At the HSE06 level, near-interface oxygen vacancy in a-Al2O3/a-InGaZn4O7 (layer: amorphous Al2O3, distance from interface 1: 0.2 Å, bonded atoms: 1 Al + 1 Ga + 2 Zn) (remark: one site in one model; one charge is only metastable; a nearby site is lower; a lower state of another sort isn't counted; not converged with the cell's size; a lower structure may be missing; this method missed its lab check; includes rebonding) shows a vertical CTL (+1 → +2) referenced to the VBM of a-InGaZn4O7 of 1.02 eV, an E(q = +2, geometry of q = +1) − E(q = +2, relaxed geometry) of 1.88 eV and a mass-weighted distortion ΔQ (+2/+1) of 10.4 amu^½ Å.

According to HSE06, interstitial O near the interface of amorphous HfO2 on amorphous InGaZn4O7 (1.2 Å into the amorphous HfO2 from interface 1, bonded to 2 O at charge +2, bonded to 2 Hf + 1 Zn at charge -2) (remark: one site in one model; a metastable level; the glass itself may hold the carrier; the defect moves or rebonds away from this site; this method missed its lab check; includes rebonding) has a vertical CTL (+1 → 0) referenced to the VBM of a-InGaZn4O7 of 2.68 eV, an E(q = 0, geometry of q = +1) − E(q = 0, relaxed geometry) of 2.28 eV and a mass-weighted distortion ΔQ (+1/0) of 18.8 amu^½ Å.